Calculated properties

1. a-InGaZnO (In:Ga:Zn = 1:3:6), Ga atom (bonded to 4 O; 3.59 Å from the defect) at an O vacancy (charge 0; the missing O was bonded to 4 Zn; nearest metals Zn at 1.6 Å, Zn at 1.8 Å, Zn at 1.8 Å, Zn at 2.9 Å and Zn at 3.1 Å): LAK on r2SCAN geometries (remark: such values missed their lab check; a learned potential made the glass) ⁷¹Ga C_Q 16.6 MHz
2. amorphous Ga-Zn-O with Ga:Zn = 1:1, O atom (bonded to 1 Ga and 3 Zn at 1.85 to 2.11 Å), pristine, quenched model 5: LAK on r2SCAN geometries (remark: such values missed their lab check; a learned potential made the glass) ¹⁷O quadrupole coupling C_Q (eQV_zz/h) 2.39 MHz
3. TiO2 (amorphous), reaction Ti-O + CH3OH → Ti-OCH3 + H-O of one molecule with one Ti-O bond, one bond selected for low E_TS, r = 2.08 Å, CN(attacked Ti) = 5 O, CN(leaving O) = 2 Ti, θ(Ti–O–Ti) = 143°: r2SCAN on r2SCAN+rVV10 geometries (remark: not checked against measurements; a learned potential made the glass; the search is unsure in glasses with a metal) ΔE(free molecule + empty glass → pre-reaction complex) 0.39 eV
4. a shorted capacitor of polar (Pca21) Hf0.5Zr0.5O2 (001) between Ti-ended TiN(111) electrodes, 8 cation planes thick, ordered alloy, rock-salt TiN strained to fit the film, abrupt single-domain model, polarization counted from cubic fluorite, with Nb in place of all the outermost cations and 1/2 O added for each outermost cation at its top interface, polarized toward the top interface: PBEsol on r2SCAN+rVV10 geometries (remark: the same calculation in HSE06 missed its lab check) E_C − E_F at the interface that the polarisation points away from 0.81 eV, electron Schottky barrier height with polarization pointing toward the interface 1.14 eV, E_F − E_V at the interface that the polarisation points away from 3.24 eV, Schottky barrier for holes Φ_Bp (P toward the contact) 2.91 eV
5. heavily gallium-doped ZnSe (F-43m, 1.4×10²¹ dopant atoms/cm³ on 6.25% of the zinc sites), periodic charge-neutral doping, pristine r2SCAN lattice constants, SOC not included: HSE06 on r2SCAN geometries (remark: not checked against measurements; a negative gap means that bands overlap; its carriers are neither clearly free nor bound) theoretical E_LUMO − E_HOMO of the doped cell over the sampled k-points -0.221 eV
6. initially clean Ag(100) after adsorption of 12.0 F atoms per nm², reaction HF(g) → F(surface) + 1/2 H2(g), 1.33 nm² supercell: r2SCAN+rVV10 (remark: this method missed its lab check; a rebuilt layer, which a real surface needn't reach) ΔE_r averaged over coverage from 0 to this value 0.10 eV
7. a 3-atom Re cluster on bare cubic TaN(100), distorted, lowest form found, unreacted with the surface: GGA-PBEsol (remark: the same calculation in r2SCAN+rVV10 missed its lab check; rests on an intact structure that is metastable against reacting with the surface; a soft, vacancy-free slab, unlike the real crystal) energy gain per atom on clustering of isolated adatoms (positive if clustering is favourable) 1.18 eV, binding energy of one atom to the rest of the adsorbed cluster, relative to an isolated adatom (positive if bound) 1.91 eV, energy per atom relative to the bulk metal 2.62 eV, cluster binding energy per atom with respect to atoms in vacuum (> 0 if bound) 6.17 eV
8. Ta(NtBu)(NEt2)3 adsorbed on bare rutile SnO2(110), non-dissociative adsorption, θ = 0.58 nm⁻²: r2SCAN+rVV10 (remark: not checked against measurements; the gap nearly closes, so it's sensitive to the cell and method; depends on the slab's thickness) adsorption energy, defined as E(adsorbate/surface) − E(surface) − E(free adsorbate) -3.10 eV
9. a-InGaZnO (In:Ga:Zn = 5:1:6), In atom (with a share of the trapped electrons; neighbours O at 2.06, 2.13 and 2.15 Å; nearest metal In at 2.73 Å; 2.67 Å from the defect) at interstitial H (charge -1; as a hydroxyl; nearest metals Zn at 2.6 Å, In at 2.7 Å, Ga at 2.8 Å, Zn at 2.8 Å and In at 2.8 Å): HSE06 ΔSCF on r2SCAN geometries (remark: not checked against measurements; a learned potential made the glass; it may ionize in a larger cell; metals trap two of the electrons, and in HSE06 such forms are almost never as stable as charge +1; without the cell's charged background, about 0.2 eV higher per unit of positive charge) In 3d core-level shift (CLS) from the mean In binding energy in the pristine film -0.51 eV
10. adsorbed Pd 4-mer on O-modified W(110) (2×1 adlayer, θ = 1/2, threefold-coordinated sites), energetically preferred 3D or upright adsorption geometry: r2SCAN+rVV10 closest Pd···Pd contact within the cluster 2.52 Å, closest contact with a surface O atom 2.10 Å, total Bader charge of the cluster -0.40 e, Hirshfeld net spin population N↑ − N↓ of the cluster 0.0 μ_B, adhesion energy relative to the free cluster frozen in its supported geometry (positive = bound) 7.10 eV
11. SiH3N(CH3)2 adsorbed on Si-terminated PtSi(011) (axes b < a < c) precovered with 3.8 CH2CHCH2 per nm², supercell area of 1.58 nm²: RPBE//rev-vdW-DF2 (remark: the same calculation in rev-vdW-DF2 missed its lab check on clean surfaces; it binds differently on the clean surface) E_ads − E_ads(clean surface), positive if weaker 0.57 eV
12. monoclinic HfO2, defect pair of an O vacancy and Sr at the Hf position, O site with 3 Hf ligands, mean bond length 2.08 Å, net spin moment 1 μB when the charge is -1 and 0 μB when it is -2: HSE (remark: such energies were too low in their lab check) vertical photoionization energy for electron emission from charge state -2 1.78 eV
13. TiAl [P4/mmm], randomly located oxygen interstitial defects (O_i), N_defects/N_sites = 5.9/100, static ions, directional average: LDA + Kubo-Greenwood on PBEsol geometries (remark: not checked against measurements) ρ_0 62.5 μΩ·cm, concentration-normalised residual resistivity of the defects 11 μΩ cm per % of sites
14. the reaction N2H4* → 2 NH2* on Mo(321) precovered with 7.2 Cl per nm², 1.11 nm² cell: RPBE//rev-vdW-DF2 E_TS − E_IS, with the adsorbed reactant as initial state 0.70 eV, E_TS − E(separately adsorbed products) 3.27 eV, difference in gas-referenced transition-state energy between the covered and clean surfaces (covered − clean) 0.93 eV
15. transition state of the gas-phase silylation Ni(acac)2 + SiH2Cl2 → Ni(SiHCl2)(acac) + Hacac, triplet path; Hacac: acetylacetone (enol), acac: acetylacetonate: ωB97X-D3(BJ) incipient H–O bond distance 1.21 Å, MBO(H···O) for the bond being formed 0.40
16. one chlorine atom introduced into the amorphous Ta50C25N25 structure, energetically most favourable site in one cell, with tantalum neighbours 2.49, 2.53 and 3.08 Å away, ZPVE omitted: r²SCAN (remark: not checked against measurements; a site's energy may be too low, if the glass itself settled; a most stable site has a host atom moved to another place, and a lower one may have been missed; a learned potential made the glass) E_sol (most stable site, per atom, vs. Cl2 gas) -1.17 eV
17. gaseous RhCp(NH3), name: ammine(cyclopentadienyl)rhodium: CCSD(T)//ωB97X-D3(BJ) (remark: not checked against measurements; spin-contaminated; the ion is at best metastable; a dipole-bound anion wouldn't show in this basis) adiabatic electron affinity (rearranged anion) -0.03 eV
18. MgZn7Se8 [F-43m], Cr on Zn's site, an ordered alloy, on the 4b site with 4 Se neighbours at a mean 2.47 Å: HSE (remark: less sure for a partly filled d or f shell; the host's gap may be too narrow; this method missed its lab check) trap level E_t − E_v (0/+) 0.48 eV, trap depth E_c − E_t (0/+) 2.02 eV, trap level E_t − E_v (-/0) 2.22 eV, trap depth E_c − E_t (-/0) 0.28 eV
19. a-SiO2 surface at a coverage of 4.1 OH/nm², band of the torsion of OH bonded to Si (one mode per cell) at the reacting site after the step O-H* + SiH3(NiPr2) → O-SiH3* + HNiPr2, 1.5 nm² surface cell: GGA-PBEsol (remark: not checked against measurements; one small patch, and a learned potential made the glass; the product may have lower forms; less sure, as it couples to atoms that were held; rough, from few k-points) IR intensity per cell summed over both in-plane directions 0.3 km/mol
20. α-Al2O3 [R-3c], Mn on Al's site, charge +1, spin 3/2, about C3 symmetry, nucleus: Mn with 6 O at 1.87 to 1.92 Å, part of the defect and with the most spin: r2SCAN on HSE06 geometries site spin magnetisation (Voronoi-cell integration) 2.819 electrons
21. Si(001)–Si3N4 interface, Si atom (bonded to 4 N at 1.72 Å; 2.3 Å from the defect's centre; 1.0 Å into the amorphous Si3N4 from the interface) at interstitial H (charge 0; spin moment 1 μB; 0.3 Å into the Si from the interface) in a stack: PBEsol ΔSCF on HSE06 geometries (remark: atoms' shifts narrowly missed their lab check; one small model of the interface; the H stays a proton, with its electrons on the stack's own atoms; the frozen core made Si's shifts 12% too large in test molecules) initial-state Si 2p binding energy shift relative to the same atom in the defect-free structure 0.07 eV, ΔE_B^final(Si 2p), screening term only, vs. the same atom without the defect -0.04 eV
22. pristine copper (111) substrate, surface Cu atom (bonded to H and 9 Cu; level with the adsorbate-free surface's top heavy atom; one of 3 alike) beside reacted SbH3 (split into H2Sb (on Cu) and H (on Cu)), 1.14 nm⁻² coverage: r2SCAN on r2SCAN+rVV10 geometries (remark: other products may be lower) ground-state q_Bader(Cu) 0.08 e, Bader atomic charge q(Cu) in the core-hole final state, hole charge counted 0.57 e, peak-to-peak variation of the initial-state copper 2p3/2 shift among like atoms 0.11 eV
23. amorphous Ga-Zn-O with Ga:Zn = 1:2, O atom (of a hydroxyl; neighbours Ga at 1.96 Å (which has 6 O), Zn at 2.07 Å (4 O); H at 0.970 Å; 0.97 Å from the defect) at interstitial H (charge -1; as a hydroxyl; nearest metals Ga at 2.4 Å, Ga at 2.6 Å, Zn at 2.6 Å, Zn at 2.8 Å and Zn at 3.0 Å): r²SCAN (remark: such values missed their lab check; a learned potential made the glass; metals trap two of the electrons, and in HSE06 such forms are almost never as stable as charge +1) ¹⁷O quadrupole coupling C_Q (eQV_zz/h) -6.18 MHz, quadrupole asymmetry parameter η 0.33
24. Si0.5Ge0.5(100) in which every dimer has its Si capped by OH and its Ge by H, on alternate sides of the row, etch step (*GeH)(*Si)2Si(OH) + HBr(g) → (*Si)2SiBr(OH) + *GeH2 (HBr breaking the Si-Ge dimer bond), one Si whose initial neighbour distances are O 1.66, Si 2.35, Si 2.37, Ge 2.47 Å, in a 1.22 nm² cell: HSE06-D3(BJ)//r2SCAN+rVV10 (remark: not checked against measurements; one random arrangement of the alloy) energy of reaction, separated reactants to product -1.12 eV
25. zinc-blende GaAs [F-43m], Ta at the Ga position, charge +1, spin 1/2, about D2d symmetry, nucleus: As with 4 Ga at 2.44 to 2.46 Å, 6.2 Å from the atom with the most spin, mean of 8 alike: r2SCAN on HSE06 geometries ⁷⁵As nuclear quadrupole coupling constant 8.42 MHz, site spin magnetisation (Voronoi-cell integration) 0.003 electrons
26. AlEt3 adsorbed on fluorinated β-Ga2O3(010), with 2.9 terminal F and 8.7 bridging F per nm², non-dissociative adsorption, θ = 0.73 nm⁻²: r2SCAN+rVV10 (remark: not checked against measurements; partly dissociated, with a bond stretched by over 18%; counts from the monomer, though the vapour can be largely dimers; the surface is metastable, as it has a lower form; at best metastable, as a reacted form is lower in r2SCAN+rVV10; a bond of the surface opens) adsorption energy, defined as E(adsorbate/surface) − E(surface) − E(free adsorbate) -3.00 eV
27. rock salt Zn0.67Mg0.33O with Ge on 4.17% of the cation sites and compensating vacancies on 4.17% of the cation sites, stress-free, one quasi-random Zn28Mg16Ge2O48 cell: r2SCAN+rVV10 CN_eff(Zn) 5.9, average bond length of Zn 2.118 Å, CN_eff(Mg) 5.9, average bond length of Mg 2.095 Å, CN_eff(Ge) 5.9, average bond length of Ge 1.918 Å
28. β-Si3N4(0001) with 6.0 NH2 and 6.0 NH per nm², band of the antisymmetric N-H stretch of weakly hydrogen-bonded NH2 bonded to Si (2 modes per cell) at the reacting site after the step N-H* + Mo(NtBu)2(NMe2)2 → N-Mo(NtBu)2(NMe2)* + HNMe2, 1.5 nm² cell: r2SCAN+rVV10 (remark: not checked against measurements; the product may have lower forms) integrated IR absorption intensity per cell, polarised along the surface normal 19 km/mol
29. CH3C(O)CC(CH3)O detachment on Co/Si-terminated CoSi2(110) (Co(CH3C(O)CC(CH3)O)(acac) → Co(acac) + CH3C(O)CC(CH3)O, all species adsorbed), acac: acetylacetonate: RPBE//rev-vdW-DF2 (remark: this method puts whole depositions too far uphill; the surface itself rearranges) ΔE_rxn (species adsorbed separately) -1.68 eV
30. sulfur as an impurity at the asymmetrical 52.2° (3 -4 0)//(2 -11 10) boundary (Σ = 75) in NiAl with the CsCl structure, lowest-energy configuration found, 3.25 solute atoms/nm²: RPBE (remark: not checked against measurements; the solute changed the boundary's structure; counted from an added atom in the bulk, though it's lower there on a host's site) segregation energy from an interstitial site in bulk NiAl (negative if bound) (mean per solute atom) -4.01 eV
31. zb-Al0.67Sc0.33N:Mg,Ti with Mg on 4.17% and Ti on 4.17% of cation sites, no applied stress, one SQS realization with cell contents Al28Sc16Ti2Mg2N48: r2SCAN+rVV10 (remark: not checked against measurements) energy difference from the wurtzite phase, E − E_wurtzite 115.3 meV per formula unit
32. elementary step O2* → 2O* on Rh(111) in the presence of 3.0 PF3* per nm², supercell area of 1.01 nm²: harmonic transition-state theory on rev-vdW-DF2 (remark: this method missed its lab check on clean surfaces' barriers) log10 k_f(200 °C) in s⁻¹ 12.3, log10 k_f(300 °C) in s⁻¹ 12.4, log10 k_f(400 °C) in s⁻¹ 12.6, log10 of the reverse rate constant in s⁻¹ at 300 °C, per site at unit coverages -10.1